Calculated properties

According to r2SCAN meta-GGA, Sc2AuS (space group Cmcm, No. 63) has a NN Sc–S separation of 2.57 Å and a NN Sc–Au separation of 2.74 Å.